Within DFT-r2SCAN, a (010)-oriented surface of orthorhombic Ge₃HfSc₂ (Cmcm) is found to have a surface energy of 1.2 J/m².